Calculated properties

Calculations on CaMgIn2I6 (Pm, no. 6) with rVV10 yield a volume of 39.3 Å³/atom.